We ran PET-OMAD-S (machine-learned potential) on the neutral helium interstitial in KLiHgF6 in P312, trigonal (supercell size: 27 atoms, reference: pure elements) and found that its formation energy is 0.13 eV.
When a neutral cobalt vacancy defect in ScCo4Al8 in I4/mmm, tetragonal (supercell size: 26 atoms, reference: pure elements) is calculated with HSE06 hybrid DFT (remark: doubtful: it includes the strain energy of another functional's geometry), the formation energy is 1.13 eV.
We ran SevenNet-0 (machine-learned potential) on a neutral tellurium vacancy defect in SrLaAgS2Te in Cmcm, orthorhombic (supercell size: 36 atoms, reference: pure elements) and found that its formation energy is 2.06 eV.
When a neutral O vacancy (next to 2 Ir) in Lu2Ir2O7 in Fd-3m (44-atom cell, from the pure elements) is calculated with MACE-MPA-0 (machine-learned potential), the formation energy is 2.72 eV.
We ran r²SCAN+rVV10 on a neutral tellurium vacancy defect (site 2 of 4) in TaMo3S4Te4 in Pm, monoclinic (supercell size: 24 atoms, reference: pure elements) and found that its formation energy is 2.15 eV.
We ran HSE06 hybrid DFT on a neutral Sc-on-Rh antisite (next to 7 Ga, 6 Rh and 1 Sc) in ScRh6Ga5 in C2/m (36-atom cell, from the pure elements) (remark: doubtful: it includes the strain energy of another functional's geometry) and found that its formation energy is 1.66 eV.
We ran TM on a neutral Ti-on-Rh antisite in Ti4Rh3 in R-3 (28-atom cell, Rh-rich) (remark: doubtful: it includes the strain energy of another functional's geometry) and found that its formation energy is 2.31 eV.
When neutral interstitial zirconium in ordered Hf0.5Zr0.5C in P-3m1, trigonal (supercell size: 36 atoms, reference: pure elements) is calculated with optB88-vdW (remark: doubtful: it includes the strain energy of another functional's geometry), the formation energy is 9.11 eV.
When a neutral C interstitial in Ca2La2Ru in P4/mmm (30-atom cell, from the pure elements) is calculated with HSE06 hybrid DFT (remark: doubtful: it includes the strain energy of another functional's geometry), the formation energy is -0.15 eV.
We ran PET-OMat-S (machine-learned potential) on a neutral Mg vacancy in MgNbGa2 in P4/mmm (32-atom cell, from the pure elements) and found that its formation energy is 0.56 eV.
We ran DFT (PBEsol) on a neutral rhodium vacancy defect in RhPtGa4 in P4/mmm, tetragonal (supercell size: 48 atoms, reference: pure elements) (remark: doubtful) and found that its formation energy is 1.45 eV.
When a neutral Cu vacancy (next to 8 Au and 4 Cu) in Au4Cu3In in C2/m (32-atom cell, from the pure elements) is calculated with DFT (PBEsol) (remark: doubtful: it relaxed to a cell whose proportions differ from the given one's by over 8%), the formation energy is 0.61 eV.
We ran r²SCAN+rVV10 on a neutral manganese vacancy defect in MnCoB2 in Pmc21, orthorhombic (supercell size: 32 atoms, reference: pure elements) (remark: doubtful: it includes the strain energy of another functional's geometry) and found that its formation energy is 2.38 eV.
We ran HSE06 hybrid DFT on a neutral palladium vacancy defect in ZrCo4Pd in F-43m, cubic (supercell size: 24 atoms, reference: pure elements) (remark: doubtful: it includes the strain energy of another functional's geometry) and found that its formation energy is 2.28 eV.
When a neutral nitrogen vacancy defect (site 2 of 3) in Ti7CN6 in C2/m, monoclinic (supercell size: 42 atoms, reference: pure elements) is calculated with DFT-LDA (remark: doubtful: it includes the strain energy of another functional's geometry), the formation energy is 3.70 eV.
When a neutral germanium vacancy defect (site 2 of 4) in ordered Sn0.125Ge0.625Si0.25 in Amm2, orthorhombic (supercell size: 32 atoms, reference: pure elements) is calculated with SCAN+rVV10 (remark: doubtful: it includes the strain energy of another functional's geometry), the formation energy is 3.01 eV.